DFT results

Q: What does PBE give for In2PSb [Pmn21]?
A: The calculated band gap Eg is 0.0 eV.